Calculated properties

With r2SCAN, we obtain for U2SeS [R-3m, no. 166] a net magnetic moment of 0.00 μB/atom. With r2SCAN, we obtain for zinc-blende scandium phosphide a calculated least direct gap of 1.93 eV. As measured, ScP (Fm-3m) has a band gap of 1.1 eV (p to d gap).